cubic boron nitride (space group F-43m, No. 216), N-site C paired with N-site S, charge +1, spin 1/2, about Cs symmetry, nucleus: B with 3 N at 1.54 to 1.55 Å and 1 C at 1.70 Å, 1.7 Å from the atom with the most spin by DFT-HSE06 => ¹¹B quadrupolar coupling constant CQ 1.02 MHz, η 0.13, integrated spin magnetization in the atom's Voronoi volume 0.124 electrons, net s-electron spin within the atom's projector augmented-wave sphere 0.009 electrons, PAW-sphere p spin population of the atom 0.090 electrons